Simulation summary

Calculations on CuZr2 (C2/m) (-3.6% biaxial strain in the (010) plane, other dimensions held) with PET-OMAD-S (machine-learned potential) yield an energy relative to the unstrained cell of 39.23 meV/atom and a mean in-plane stress, positive in tension of -10.04 GPa.
With WC, we obtain for W (tungsten) a density of states within about 0.2 eV of the Fermi level of 0.452 states/eV per atom, a mean Fermi velocity of 8.191 10⁵ m/s, a shear modulus (Hill average) of 154.0 GPa, a Young's modulus (Hill average) of 398.5 GPa, an elastic constant C11 of 538.8 GPa and an elastic constant C12 of 213.7 GPa. As measured, it has a shear modulus of 160.6 GPa (293 K), a Young's modulus of 410 GPa (bcc, 293 K), a C11 of 523.3 GPa (single crystal, 298 K) and a C12 of 205.8 GPa (single crystal, 293 K, ultrasonic).